Calculated properties

Q: What does r²SCAN+rVV10 give for the etch step (*Si)2(*SiH)SiH + H2O(g) + NH3(g) → (*Si)2(*SiH)Si(OH) + H2(g) + NH3(g) (H2O replacing H, with NH3 as the proton's relay) on Si(100)-(2×1) surface with every surface dimer terminated by one H per atom (1.18 nm² cell)?
A: The ΔZPE for co-adsorbing both reactant molecules prior to reaction is 0.15 eV and the ZPE correction to the reaction energy (separated reactants → separated products) is -0.14 eV.

Q: What does r²SCAN+rVV10 give for the reaction O-H* + SiMe3Cl + NH3 → O-SiMe3* + NH3·HCl (first ligand exchange) on low-cristobalite SiO2(101) with 4.9 single silanol groups per square nanometre (1.63 nm² cell)?
A: The zero-point correction to the co-adsorption energy of both molecules before reaction is 0.11 eV.